First-principles data

| crystal | case | method | remark | effective barrier including desorption, defined as the largest rise from any state to a later state [eV] |
|---|---|---|---|---|
| fluorinated monoclinic ZrO2(-111), with 18.0 F per nm² | ligand transfer F* + AlCl(CH3)2 → Cl* + AlF(CH3)2, which hands Cl to a top Zr atom (originally bonded to 5 F and 3 O; already with 2 Cl in place of as many F), 1.33 nm² cell | r2SCAN+rVV10 | this method missed its lab check on barriers; a more strongly bound state lies off this path; the ligand ends on another atom; the starting surface has a lower form; the surface is metastable, as it has a lower form | 1.61 |